Calculated properties

a-InZnO (In:Zn = 1:3), Zn atom (bonded to 4 O at 1.94 to 2.04 Å), pristine, quenched model 7; DFT-r2SCAN (remark: such values missed their lab check; a learned potential made the glass); zinc-67 quadrupolar coupling C_Q: 17.8 MHz; quadrupolar asymmetry parameter ηQ: 0.54
2H-AlN, Ca atom occupying an Al lattice site paired with an Al vacancy, M_tot = 2 μ_B at q = +2, M_tot = 1 μ_B at q = +1; DFT-HSE06 (remark: the same atoms are lower as another defect; such values missed their lab check); emission FWHM at 0 K for electron capture in charge state +2: 0.46 eV
clean rutile SnO2(110) slab, ordered monolayer of the carboxylic acid C13H23F3O2 (R-COOH → RCOO* + H*, R = 12,12,12-trifluorododecyl, H* on a surface anion); r2SCAN+rVV10 on rev-vdW-DF2 geometries (remark: this kind of calculation missed its lab check; sensitive to the slab's thickness; at one density or more, not every molecule is bonded to the surface; at one density or more, protons moved, so the layer isn't quite the equation's product); coverage Γ of lowest E per molecule (tested at 2.33, 3.11 and 4.66): 2.33 molecules/nm²
tetragonal SrTiO3 [I4/mcm], Mg on Ti's site next to interstitial H, charge 0, spin 1/2, about C1 symmetry, nucleus: O with 2 Ti at 1.92 to 2.05 Å and 2 Sr at 2.66 to 2.69 Å, 2.55 Å from the atom with the most spin; PBEsol on HSE06 geometries (remark: this charge is never the stable one; some of the distortion may be the host's own); ¹⁷O Fermi contact term: -10.9 MHz; anisotropic ¹⁷O hyperfine coupling constant b (A∥ = a + 2b): -23.1 MHz; ¹⁷O nuclear quadrupole coupling e²Qq/h: -2.17 MHz; ∫(ρ↑ − ρ↓) dV over the atom's Voronoi cell: 0.150 electrons
NiSi2 [Fm-3m], Pd on Si's site; DFT-r2SCAN; Bader charge on Pd: -0.50 e; atomic magnetic moment of palladium: 0 μB; Ω_rel: -2.2 Å^3; minimum Pd-Ni distance: 2.55 Å; minimum Pd-Si distance: 2.58 Å
gas-phase reaction Zr(OtBu)4 + HF → ZrF(OtBu)3 + tBuOH; transition-state theory on r2SCAN-D4//PBE0-D3(BJ) (remark: not checked against measurements; the saddle lies below the separated products; the reactants first form a complex; the barrier from the reactants' complex may be much higher; at the collision or kT/h limit); log10 of the pseudo-first-order rate constant in s⁻¹ at 100 Pa of co-reactant and 200 °C: 6.9
gas-phase reaction [V(iPr)4]2 → 2 V(iPr)4; ωB97M-V//PBE0-D3(BJ) (remark: not checked against measurements; spin-contaminated; a ground state's spin is unsure; the dimer is a loose pair); reaction Gibbs energy, ΔrG, at T = 298 K and p = 1 bar: -34 kJ mol⁻¹
the second transition state in the aqueous oxidation of the Ge-Si bond of GeH2-Si on an edge of a ten-atom cage cut from silicon and capped with H, as on a (100) face, with Si elsewhere (a cluster model of SiGe) by peracetic acid, 3 further explicit waters, etchant at 1 mol/L, multistep oxidation; at this point: Ge-O forms, Ge-Si breaks, O-O breaks and H transfer; B3LYP-D4/C-PCM; d(Ge–Si) for the bond to the leaving group: 2.494 Å; absolute value of the imaginary frequency: 421 cm⁻¹; forming Ge–O bond distance: 2.625 Å; entering group–reaction centre–leaving group angle: 41 degrees
Zn/Sn co-substituted wurtzite AlN with cation-site fractions of 12.5% Zn and 12.5% Sn, σ = 0, Al36Zn6Sn6N48 SQS (one configuration), homogeneous P reversal, wurtzite → h-BN-like → inverted wurtzite; r2SCAN+rVV10; volume per cation site (TS): 21.08 Å^3; c/a ratio at the transition state: 1.301; calculated VBM–CBM gap (at the transition state): 1.39 eV
a-GaZnO (Ga:Zn = 1:1), O atom (bonded to 1 Ga and 2 Zn; 3.79 Å from the defect) at interstitial H (charge -1; as a hydroxyl; nearest metals Zn at 2.4 Å, Zn at 2.4 Å, Zn at 2.5 Å, Zn at 2.6 Å and Ga at 2.7 Å); LAK on r2SCAN geometries (remark: such values missed their lab check; a learned potential made the glass; metals trap two of the electrons; includes a lasting rearrangement of the glass); ¹⁷O quadrupole coupling constant (C_Q): 4.96 MHz
amorphous LaAlO3, reaction Al-O + H2 → Al-H + H-O of one molecule with one Al-O bond, at one 1.78 Å bond picked as typical, with the attacked Al bonded to 4 O, and the leaving O to 2 Al and 1 La at angles of 114° and 122° to the bond; r2SCAN+rVV10 (remark: barely checked against measurements; a learned potential made the glass; other bonds change too; probably about 0.2 eV too low, to judge by coupled cluster on molecules; the search is unsure in glasses with a metal); transition-state energy relative to the gas-phase molecule and pristine glass: 2.13 eV
reaction Cu(hfac)2* → Cu(CF3C(O)CC(CF3)O)(hfac)* + H* on Al-terminated θ-CuAl2(001) precovered with 1.6 CH3CH(CH2)CH3 per nm², 1.83 nm² cell, hfac: hexafluoroacetylacetonate; rev-vdW-DF2 (remark: the layer has a lower arrangement that the search missed; the surface itself rearranges; the layer rearranges into a lower form than its reference); TS C···H distance (bond cleavage): 1.81 Å; modulus of the imaginary harmonic frequency of the transition structure on a rigid slab: 1309 cm⁻¹; q_ads(TS), net Bader charge: -6.15 e; ZPE(TS) − ZPE(reactant state): -0.23 eV
hydroxylated hexagonal La2O3(0001), with 10.0 OH per nm², reaction OH* + EtSH → SEt* + H2O (surface group's replacement), 1.20 nm² cell; rev-vdW-DF2//r2SCAN+rVV10 (remark: not checked against measurements; a barrierless path may exist; a higher saddle may lie on the way; a lower path may exist; the product isn't quite the equation's; the saddle covers only a later part of the step; the saddle covers only part of the step); reverse activation barrier with an intermediate as starting state: 0.05 eV
monoclinic ZrO2 [P21/c], N atom occupying an O lattice site, O site in a shell of 4 Zr, mean radius 2.21 Å, charge states 0 and -1 with net moments of 1 μB and 0 μB respectively, the 0 state being metastable; HISS (remark: one charge is never the lowest (negative U); such values missed their lab check); emission FWHM at 0 K for electron capture in charge state 0: 0.60 eV
WCl5 on the Si-terminated tetragonal WSi2(112) surface at an initial W coverage of 18.5 atoms/nm², surface cell area 1.24 nm²; r2SCAN+rVV10//rev-vdW-DF2 (remark: the same calculation in rev-vdW-DF2 missed its lab check on clean surfaces; an adsorbed state may be short-lived; it may split as it lands; the layer is metastable); E_ads (negative if bound): -8.86 eV; ΔE_ads relative to the clean surface (positive = weaker adsorption): -5.66 eV
amorphous SiO2 with 4.1 Si-CH3 per nm², one impact of a neutral 35 eV Ar atom, incident along the normal, aimed at a point 0.1 Å from the middle of the widest gap between the top atoms, on a line that passes 1.83 Å from O 1.7 Å below the top and 1.53 Å from O 2.5 Å below the top, slab at 0 K; r2SCAN molecular dynamics (remark: the total energy wasn't well conserved; one trajectory, not a mean; a learned potential made the glass); kinetic energy of the retained atoms at the end of the 672 fs run: 5.55 eV; final ΔE_pot (t = 672 fs): 4.35 eV; heat carried away to the surrounding material via damping during the entire 672 fs simulation: 25.68 eV